First-principles data

a vacancy of Cu in amorphous Cu50Zr50, mean over sites by DFT-r2SCAN (remark: not checked against measurements; a learned potential made the glass; sites were chosen for an easy hop of the host's atom) -> barrier for a nearby copper atom to jump into the vacant site 0.85 eV